First-principles data

When the aluminum–magnesium complex (Al_Ga–Mg_Ga) in wurtzite gallium mononitride in No. 186 (charge 0, spin 1/2, about C1 symmetry, nucleus: Ga with 4 N at 1.91 to 1.96 Å, 5.0 Å from the atom with the most spin) is calculated with HSE06 hybrid DFT (remark: may not be the lowest state of this charge; not fully relaxed; the cell is far too small for this state; the isotropic part lacks core polarization), the isotropic ⁶⁹Ga hyperfine coupling a is -29.4 MHz and the axial ⁶⁹Ga hyperfine coupling b (A∥ = a + 2b) is 1.63 MHz.
When a rhenium-for-gallium substitution in monoclinic gallium sesquioxide (charge +2, spin 1, on the Ga site with 6 O at a mean 2.00 Å, about C1 symmetry, nucleus: Ga with 4 O at 1.81 to 1.90 Å, 3.42 Å from the atom with the most spin) is calculated with HSE06 hybrid DFT (remark: the isotropic part lacks core polarization), the isotropic ⁶⁹Ga hyperfine coupling a is 16.6 MHz and the axial ⁶⁹Ga hyperfine coupling b (A∥ = a + 2b) is 1.65 MHz.